Fe5Si(0001) in P-3m1, a half layer of Si termination above Fe
functional: r2SCAN meta-GGA
surface formation energy: 2.36 J m-2

TbRhIn5(100) in P4/mmm, a half layer of In termination above TbRhIn2
functional: r2SCAN meta-GGA
surface formation energy: 1.02 J m-2

YPtAl(101) in Pnma, YPt termination above Y
functional: r2SCAN meta-GGA
surface formation energy: 1.31 J m-2

pyrite-type platinum diarsenide(111), 3 As termination above As
functional: r2SCAN meta-GGA
surface formation energy: 1.61 J m-2